Computed values

initially bare Al(100), then modified (added O: 0.8 per nm²), recoil ejection of O from the surface, kick along the outward normal to the O atom, which has 3 O-Al bonds to the surface and is outermost, 1.27 nm² cell at 0 K / r²SCAN molecular dynamics (remark: this method missed its lab check on differences between elements' cohesive energies; from the kinematics of one elastic head-on hit from behind, so not a sputtering threshold) / incident He ion energy E_i at which T_max reaches the recoil threshold 13.8 eV / incident Ne ion energy E_i at which T_max reaches the recoil threshold 8.92 eV / incident Ar ion energy E_i at which T_max reaches the recoil threshold 10.8 eV / incident Kr ion energy E_i at which T_max reaches the recoil threshold 16.4 eV / incident Xe ion energy E_i at which T_max reaches the recoil threshold 22.7 eV / threshold electron energy for knock-on ejection 60.6 keV
GaN(0001), with OH on three in four of the top Ga atoms and H2O on the rest, reaction O-H* + Si2Cl6 → O-Si(SiCl3)Cl2* + HCl (first ligand exchange; SiCl3 = trichlorosilyl), 1.05 nm² cell / RPBE//r²SCAN+rVV10 (remark: not checked against measurements; the polar slab has an unscreened field) / E(separated products) − E(separated reactants) 0.61 eV
H/InN(0001), reaction Al(CH3)3(g) + H* → Al(CH3)2* + CH4(g) (exchange with a surface group; the molecule's C atom bonds to the surface group's H atom, and the rest of the molecule stays on the surface) at a surface In atom, three out of four top-layer atoms carry H, 1.30 nm² simulation cell / RPBE//r²SCAN+rVV10 (remark: not checked against measurements; a carrier lies partly on the slab's underside) / reactant adsorption energy (negative if bound) -0.16 eV
amorphous mixed oxide of indium, gallium and zinc in the atomic proportions 2:1:1, O atom (bonded to 1 In and 2 Zn; to 2 In and 2 Zn without the defect; 2.84 Å from the defect) at an O vacancy with one H 2.2 Å away (charge -1; as H on metal; the missing O was bonded to 1 In and 2 Ga; the metals nearest to the vacant site are Ga at 1.0 Å, Ga at 1.8 Å, In at 2.7 Å, In at 3.0 Å and Zn at 3.4 Å) / HSE06 on r²SCAN geometries (remark: such values missed their lab check; a learned potential made the glass; metals trap two of the electrons, and in HSE06 such forms are almost never as stable as charge +1) / ¹⁷O quadrupolar coupling constant C_Q 4.72 MHz